Computed values

Formula; Space group; Theory; Result
PtAu3; No. 166; DFT-r2SCAN; product of resistivity and electron mean free path along the least favourable axis 12.1 ×10⁻¹⁶ Ω m²
Bi2CdO6; P321; DFT-r2SCAN; "Pugh ratio (K/G) 2.87; longitudinal sound velocity 4.62 km s⁻¹; transverse elastic wave velocity vt 2.25 km s⁻¹; Debye velocity 2.53 km s⁻¹; Debye temp. 313 K; glass limit of κ_lat 0.88 W/(m K)"
CrAg3Au12; P4/mmm; DFT-r2SCAN; "ωp 6.46 eV; √⟨v_F²⟩ 9.73 ×10⁵ m/s; ρ0λ product 12.2 ×10⁻¹⁶ Ω m²; minimum unscreened plasma frequency 6.36 eV; Drude plasma energy (maximum over directions) 6.51 eV; ρ × λ (best axis) 12.1 ×10⁻¹⁶ Ω m²"
Li2PbTiO4; No. 31; DFT-r2SCAN; electron band mass 0.93 m0